Calculated properties

Crystal  Space group  Case  Functional  Result
Sc4Sb3Se  Cmmm  Sn(Sb) (site 1 of 2), substituted fraction x = 1/12  HSE06  DOS within ~0.4 eV of E_F 0.225 states/eV per atom
ZnCr2Te4  Fd-3m  Vac(Zn)⁰, 28-atom simulation cell  vdW-DF2  DOS within ~0.4 eV of E_F 0.309 states/eV per atom; spin polarization near E_F 44.88 %; total magnetic moment per cell 22.75 μB; maximum local spin moment 3.274 μB